First-principles data

Ge5C (P3m1) / HSE06 / volume 19.2 Å³/atom